r2SCAN run on L21 ZrRu2Sn finished: minimum optical phonon frequency ω_min at the Γ point (imaginary modes negative) = 185.9 1/cm
PBEsol run on Ag2 In2 S1 Se3 in Pm, +2% uniaxial deformation along [010] finished: density of states within about 0.2 eV of the Fermi energy = 0.052 states/eV per atom, ΔE vs. the undeformed cell = 1.292 meV atom⁻¹, stress along the uniaxial loading direction (positive for tension) = 0.813 GPa